Computed values

Formula  Symmetry  Theory  Electronic DOS in a window of about ±0.2 eV centered on the Fermi energy [states/eV per atom]
Al$_2$C  P$\bar{3}$m1  LDA  0.144